| Formula | Space group | System | Functional | Remark | Result |
|---|---|---|---|---|---|
| rhombohedral In7P6As | R3m, #160 | - | PBEsol | - | formation energy -0.20 eV per atom |
| monoclinic HfTiS2Se2 | C2/m, #12 | two-dimensional crystal, 2 monolayers | LDA | doubtful | work function 5.76 eV |